Simulation summary

Compound	Symmetry	Theory	Volume per atom [Å^3/atom]
Br<sub>2</sub>ClHNa<sub>4</sub>	P2/m	HSE	23.1